Calculated properties

[LDA on r2SCAN+rVV10 geometries] freestanding (100)-oriented HfO₂ thin film 6 cation layers thick, cut from the ferroelectric orthorhombic Pca2_1 phase, polar axis c, 1×2 cell, bare, doped with 1 Al for Hf and 1 interstitial H per 51 Å² cell, dopants in the second cation layer (remark: not checked against measurements; includes a lasting rearrangement of the host): solution energy (taking up corundum and H2O and giving off monoclinic HfO2) = -0.613 eV per Al, change on doping in the vacuum-level step (face near the dopants minus far face) = 0.19 eV